Computed values

When Hf3Pd3Cu2AuIn3 in Imm2 is calculated with r2SCAN+SOC, the V/N is 17.3 Å³/atom.